Computed values

orthorhombic Al7As5Se3 (Pmc21, #26), (110) surface | r2SCAN+rVV10 | surface energy 0.74 J/m²